DFT results

LDA gives K3Tl2AuO2Te in P-4m2 a hole mass (harmonic mean over directions) of 0.731 m_e.
rVV10 predicts that GeHBr$_{3}$ in P6$_{3}$ has a hole mass (harmonic mean over directions) of 1.949 m_e.
AM05 gives C$_{4}$Br$_{2}$F$_{6}$Te in C2/c (on the lattice of C4Cl2F6Te) (remark: doubtful) a hole mass (harmonic mean over directions) of 2.016 m_e.
PBEsol gives LaTaO4 in I41/a (at 5 GPa) a hole mass (harmonic mean over directions) of 2.118 m_e.
AM05 predicts that SrMg$_{2}$Sb$_{2}$O$_{8}$ in P-3 (on the lattice of SrMg2P2O8) (remark: doubtful) has a hole mass (harmonic mean over directions) of 5.700 m_e.
PBEsol predicts that K2Ca2SbBi in P4mm has a hole mass (harmonic mean over directions) of 2.251 m_e, a shear modulus (Hill average) of 9.42 GPa, a Young's modulus (Hill average) of 24.25 GPa, an elastic constant C11 of 37.50 GPa and an elastic constant C12 of 4.23 GPa.
LDA predicts that MgSc2Se2S2 in C2 has a hole mass (harmonic mean over directions) of 1.609 m_e.
vdW-DF2 gives Al$_{5}$As$_{4}$Sb in I-4 (+0.75% uniaxial strain along [001]) a hole mass (harmonic mean over directions) of 0.172 m_e, an energy relative to the unstrained cell of 0.280 meV/atom and a uniaxial stress, positive in tension of 0.482 GPa.
r²SCAN+D3(BJ) predicts that Hf$_{3}$PtS$_{8}$ in P-3m1 has a hole mass (harmonic mean over directions) of 1.078 m_e.
r²SCAN-L predicts that VNO$_{2}$Cl$_{6}$ in Cmmm has a hole mass (harmonic mean over directions) of 2.652 m_e.
MVS gives La2STeH2 in P-3m1 a hole mass (harmonic mean over directions) of 0.740 m_e.
PBEsol predicts that GaBP$_{2}$ in R3m (remark: doubtful: the gap is so narrow that the bands may be inverted) has a hole mass (harmonic mean over directions) of 0.272 m_e.
PBEsol predicts that monoclinic Gd2O3 in C2/m has a hole mass (harmonic mean over directions) of 1.664 m_e and a largest spin moment on one atom of 6.782 μB.
EV93 gives C$_{6}$H$_{5}$FN$_{2}$ in P-1 (remark: doubtful) a hole mass (harmonic mean over directions) of 5.408 m_e.
AK13 predicts that NaAg$_{3}$HfTe$_{4}$ in P-43m (+0.8% uniaxial strain along [001]) has a hole mass (harmonic mean over directions) of 0.747 m_e.
LAK predicts that KCdGeO$_{3}$F in P-6m2 (remark: doubtful) has a hole mass (harmonic mean over directions) of 3.189 m_e.
PBEsol gives monoclinic AlNbO$_{4}$ in C2/m (+1.6% uniaxial strain along [010], other dimensions held) (remark: doubtful) a hole mass (harmonic mean over directions) of 2.948 m_e.
PBEsol+D3 predicts that S in P-1 (at 0.5 GPa) has a hole mass (harmonic mean over directions) of 2.441 m_e.
rev-vdW-DF2 gives cinnabar (HgS) (at 2 GPa) (remark: doubtful: two programs disagree under rev-vdW-DF2) a hole mass (harmonic mean over directions) of 1.249 m_e.
optB88-vdW gives GaAl$_{3}$P$_{2}$Sb$_{2}$ in Amm2 (-3% uniaxial strain along [001]) a hole mass (harmonic mean over directions) of 0.205 m_e.
r²SCAN+rVV10 gives InBiSSe$_{2}$ in P3m1 a hole mass (harmonic mean over directions) of 0.542 m_e.
rev-vdW-DF2 predicts that As$_{2}$S$_{3}$ in P-1 (+2% biaxial strain in the (001) plane, other dimensions held) has a hole mass (harmonic mean over directions) of 1.260 m_e, an energy relative to the unstrained cell of 2.947 meV/atom and a mean in-plane stress, positive in tension of 0.998 GPa.
revTPSS gives a 2D sheet of Ge$_{2}$Bi$_{2}$Te$_{5}$ a hole mass (harmonic mean over directions) of 0.558 m_e.
PBEsol gives Tl$_{4}$WO$_{5}$ in I4 (remark: doubtful) a hole mass (harmonic mean over directions) of 0.589 m_e.
rVV10 predicts that C$_{4}$H$_{4}$I$_{2}$ZnN$_{2}$ in Imma (at 1.5 GPa) has a hole mass (harmonic mean over directions) of 0.547 m_e.
TASK gives NaScSe$_{2}$ in P3m1 (remark: doubtful) a hole mass (harmonic mean over directions) of 0.507 m_e.
PBEsol predicts that Cd$_{6}$S$_{2}$Se$_{3}$Te in Pm (-0.8% uniaxial strain along [001]) has a hole mass (harmonic mean over directions) of 0.171 m_e, an energy relative to the unstrained cell of 0.406 meV/atom and a uniaxial stress, positive in tension of -0.469 GPa.
PBEsol+D3(BJ) gives KPH in P1 (remark: doubtful) a hole mass (harmonic mean over directions) of 1.785 m_e.
PBEsol predicts that BeCd$_{2}$SSe$_{2}$ in Imm2 has a hole mass (harmonic mean over directions) of 0.262 m_e, a shear modulus (Hill average) of 20.85 GPa, a Young's modulus (Hill average) of 56.32 GPa, a Poisson's ratio (Hill average) of 0.351 and a longitudinal speed of sound in a polycrystal of 4.205 km/s.
PBEsol gives ScHf$_{2}$NbO$_{8}$ in I-4m2 (on the lattice of AlHf2NbO8) a hole mass (harmonic mean over directions) of 2.873 m_e.
PBEsol gives MgPbP$_{2}$ in I-42d (+2.4% uniaxial strain along [001], other dimensions held) a hole mass (harmonic mean over directions) of 0.125 m_e, a median energy of the optical transitions of 2.365 eV, an energy relative to the unstrained cell of 3.333 meV/atom and a uniaxial stress, positive in tension of 1.715 GPa.
r²SCAN gives CdSiN$_{2}$ in I-42d a hole mass (harmonic mean over directions) of 1.032 m_e.